DFT results

## Sn3PbGe2Si2 (Fmm2)
LDA results
average distance d_avg from Pb to the 4 nearest atoms: 2.745 Å

## BaClF2IPb (Pm, #6)
PBEsol results
average distance d_avg from Pb to the 4 nearest atoms: 2.555 Å

## HfPb2Si3N8 (C2)
PBEsol results
average distance d_avg from Pb to the 4 nearest atoms: 2.164 Å
average distance d_avg from Hf to the 4 nearest atoms: 2.033 Å

## Hf2PbSi3N8 (C2)
PBEsol results
average distance d_avg from Pb to the 4 nearest atoms: 2.098 Å
average distance d_avg from Hf to the 4 nearest atoms: 2.100 Å

## Pb2Si4C5Ge (Cm)
r2SCAN results
average distance d_avg from Pb to the 4 nearest atoms: 2.327 Å